Within PBEsol ΔSCF on r2SCAN+rVV10 geometries, a Ta atom (in Cl3H2NTa; bonded to N and 3 Cl, and to N of the surface) of the adsorbed product of the step N-TaCl4* + NH2 → N-TaCl3(NH2)* + Cl (earlier: TaCl5 binds at N-H and loses Cl as HCl) on θ-TaN(0001), with a full layer of NH in the places of the next N (coverage 1.12 per nm²) (remark: its lab check passed, but had no case like this; an idealized termination; the slab is probably too thin, so it may be 0.4 eV off; the product may have lower forms; less sure for a transition metal in a compound) is found to have a Ta 4f7/2 core-level shift with respect to the substrate line of 0.99 eV. A Ta atom (in C8H20N2OTa; bonded to 2 N and O, and to 2 O of the surface) of the adsorbed product of the step O-Ta(NtBu)(NEt2)2* + H2O → O-Ta(NtBu)(NEt2)(OH)* + HNEt2 (earlier: Ta(NtBu)(NEt2)3 binds at O-H and loses NEt2 as HNEt2) on (-111)-oriented monoclinic HfO2 after surface hydroxylation (2.3 × 10¹⁴ terminal and 2.3 × 10¹⁴ bridging OH groups/cm²) (coverage 0.76 per nm²) was studied in HSE06 ΔSCF on r2SCAN+rVV10 geometries (remark: not checked against measurements; the product may have lower forms; less sure for a transition metal in a compound), where its core-level Ta 4f7/2 binding-energy shift (relative to Ta bonded to 4 N in gaseous Ta(NtBu)(NEt2)3) equals 1.51 eV.